We ran r²SCAN on Ga2SiO5 [Cmcm] and found that its volume per atom is 10.1 Å^3/atom.
When orthorhombic AgH₂OCl [Pmma] is calculated with DD-r2SCANH, the calculated band gap is 4.33 eV.
When orthorhombic cadmium mercury telluride (CdHg₂Te₃) [F222] is calculated with LDA, the near-Fermi-level density of states (DOS, window half-width ≈ 0.2 eV) is 0.389 states/eV per atom.
When rhombohedral Ga₄HgAs₄S [R3m] (-1.2% equibiaxial strain in (101̄0)) is calculated with PET-OMat-S (machine-learned potential), the E_strain is 2.623 meV atom⁻¹ and the average in-plane stress (tensile positive) is -1.461 GPa.
When tetragonal Mo₂Ni intermetallic [I4/mcm] is calculated with GGA-PBEsol, the volume per atom is 13.7 Å^3/atom.
We ran LDA on trigonal Mo₂V₂SeTe₇ [P3m1] (remark: doubtful: it includes the strain energy of another functional's geometry) and found that its formation energy per atom is -0.33 eV/atom.
When tetragonal hafnium vanadium tungsten oxide (HfV₂WO₁₀) [P4] is calculated with PET-MAD-S 1.6 (machine-learned potential) (remark: without LO-TO splitting), the maximum zone-center phonon frequency (no LO-TO splitting) is 975 cm^-1.
We ran SCAN+rVV10 on hexagonal scandium niobium boride (Sc₂NbB₆) [P6/mmm] (strained +3.6% in shear between [112̄0] and [11̄00]) and found that its calculated band gap is 0.00 eV.
We ran r²SCAN on tetragonal LuCoGa₅ intermetallic [P4/mmm] (uniaxial strain ε = +1.6% along [110]) and found that its average strain perpendicular to the loading direction is -0.446 %.
We ran MACE-MPA-0 (machine-learned potential) on monoclinic Ti₆NbAl₅ intermetallic [P2/m] (remark: without LO-TO splitting) and found that its maximum zone-center phonon frequency (no LO-TO splitting) is 298 cm^-1.
When monoclinic PbGe₃O₈ [C2/m] (uniaxial strain ε = -0.8% along [010]) is calculated with BLYP, the calculated lowest direct bandgap is 0.247 eV.
We ran HSE06 on monoclinic potassium nickel palladium sulfide (K₄NiPdS₄) [C2/m] and found that its lattice parameter a is 10.06 Å, its b is 7.142 Å, its unit-cell parameter c is 7.029 Å, its ρ is 3.155 g/cm3, its nearest-neighbor distance averaged over all atoms is 2.661 Å and its interaxial angle β in the conventional cell is 110.4 °.
We ran GGA-PBEsol on rhombohedral Pb₂BaP₂O₈ [R3m] and found that its calculated lowest direct bandgap is 3.777 eV.
We ran PBEsol+DMFT on Fe2Co3Ga [C2/m] and found that its largest lasting magnetic moment of any d shell in the paramagnetic regime is 2.121 μB and its largest equal-time local magnetic moment of any d shell is 2.498 μB.
We ran GGA-PBEsol on Mg2Pb3S3Se2 [Imm2] (at 4 GPa) and found that its electron effective mass is 0.24 m_e.
We ran GGA-PBEsol on YAu2GaAl [P4/nmm] (+1.6% biaxial strain in the (001) plane) and found that its volume per atom is 19.5 Å^3/atom.